Calculated properties

cubic perovskite AlO3Y; r2SCAN; conduction-band effective mass: 0.47 m_0
tetragonal CaO4Sn2Zn (space group I4mm, #107); MACE-MPA-0 (machine-learned potential) (remark: doubtful: it includes the strain energy of another functional's geometry); formation enthalpy: -1.69 eV per atom
Hf2ZrTiO8 (space group Pm), -3.6% uniaxial strain along [001]; PBEsol; calculated minimum direct band gap: 2.975 eV
rhombohedral AlBiFe2O6 (space group R3, #146), constrained to the ScBiFe2O6 lattice; RPBE; total magnetic moment per atom: 0.00 Bohr magnetons per atom
tetragonal CN2SeSr6 (space group P4/mmm, #123), constrained to the Sr6CN2Te lattice; WC; calculated Eg: 0.00 eV
tetragonal HfO6SnSr2 (space group P4/mmm, #123), at 5 GPa; mBJ; directionally averaged hole effective mass (harmonic mean): 1.691 m_0
orthorhombic AlB3N3P (space group Imm2, #44); GFN1-xTB (tight binding); calculated Eg: 1.62 eV
tetragonal O3RuSr (space group I4/mcm, #140), +2.4% (001) biaxial strain; PBE; lattice constant a: 5.687 angstrom; c lattice constant: 7.886 angstrom; mass density: 6.164 g/cc; mean nearest-neighbour distance: 2.122 angstrom; shortest Sr–neighbor distance in the first coordination shell: 2.593 angstrom; largest Sr–ligand distance in the first coordination shell: 3.057 angstrom [measured: unstrained O3RuSr (orthorhombic, Pnma): density 6.484 g/cm³]
trigonal GeSSr3 (space group P3m1, #156), +2% (0001) biaxial strain; PBEsol; lattice constant a: 4.947 angstrom; c lattice constant: 8.361 angstrom; mass density: 3.444 g/cc; mean nearest-neighbour distance: 3.053 angstrom; shortest S–neighbor distance in the first coordination shell: 3.003 angstrom; largest S–ligand distance in the first coordination shell: 3.022 angstrom
InAl2As3 (space group P3m1), on the lattice of GaAl2As3; PBE0@PBE; calculated Eg: 2.24 eV
monoclinic NbO8TaY2 (space group C2, #5), -2.4% (010) biaxial strain; PBE (remark: doubtful); conduction-band effective mass: 1.88 m_0
monoclinic NaO6Si2Ti (space group C2/c, #15); PBE; total magnetic moment per atom: 0.10 Bohr magnetons per atom
trigonal Ge3Si (space group P3m1, #156); GFN1-xTB (tight binding); cell volume per atom: 23.7 Å³ per atom
ZnGeO2 (space group P4mm); rev-vdW-DF2 (remark: doubtful: the gap is so narrow that the bands may be crossed or inverted); calculated minimum direct band gap: 1.224 eV
Cr4Bi2O9F2 (space group C2/m); PBE+U; formation enthalpy: -2.07 eV per atom
cubic CdLi3 (space group Fm-3m, #225), uniaxial [111] strain of -0.75%; PET-OMAD-S (machine-learned potential); cell volume per atom: 17.6 Å³ per atom
triclinic H2O5SZn (space group P-1, #2), -3.6% (100) biaxial strain; PBEsol; conduction-band effective mass: 0.48 m_0
ThPt (space group Cmcm); MACE-MPA-0 (machine-learned potential); K0: 115 GPa
trigonal Mo2Se3Te (space group P3m1, #156); PW91 (remark: doubtful: it includes the strain energy of another functional's geometry); formation enthalpy: -0.54 eV per atom
rhombohedral Al2HfO6Sr (space group R32, #155); SevenNet-l3i5 (machine-learned potential) (remark: without LO-TO splitting); ω_max(Γ): 757 1/cm
monoclinic GeN2Zn (space group P21/c, #14); PBE; total-energy difference E − E_Pna21: 68.36 meV atom⁻¹
monoclinic O4SiSn (space group P2, #3); rigid-ion Morse (force field); lowest q = 0 optical phonon frequency ν_opt (minus sign if imaginary): 48.07 1/cm
monoclinic CoF5KRb (space group C2/m, #12); PBE+U; maximum spin magnetic moment on a single atom: 3.230 μ_B
orthorhombic GeNaNiO4 (space group P212121, #19); PBE+U; formation enthalpy: -1.63 eV per atom
trigonal Hg2S3SeZn2 (space group P3m1, #156), +2.4% (11-20) biaxial strain; Stillinger-Weber (force field); cell volume per atom: 23.6 Å³ per atom
ScIn3N4 (space group P3m1), -0.8% biaxial strain in the (0001) plane; HSE06; calculated Eg: 1.60 eV
monoclinic HfSi4Ti3 (space group Pm, #6), +1.5% (001) biaxial strain; r2SCAN; largest Ti–ligand distance in the first coordination shell: 2.817 angstrom; relative change in the (001) interplanar spacing: -1.211 %
orthorhombic CGe2O6 (space group C222, #21), at 5 GPa; r2SCAN; cell volume per atom: 12.5 Å³ per atom
rhombohedral CN4Ti4V (space group R3m, #160), uniaxial [0001] strain of +0.5%; GFN1-xTB (tight binding); cell volume per atom: 8.8 Å³ per atom
orthorhombic HfSi2Ti (space group Pmn21, #31); PBEsol; density of states within about 0.2 eV of the Fermi energy: 0.270 states/eV per atom
trigonal AgBaF6Ga (space group P312, #149); PET-MAD-S 1.6 (machine-learned potential) (remark: without LO-TO splitting); ω_max(Γ): 530 1/cm
HfNbZr2O8 (space group I-42m); MACE-MPA-0 (machine-learned potential) (remark: without LO-TO splitting); ω_max(Γ): 656 1/cm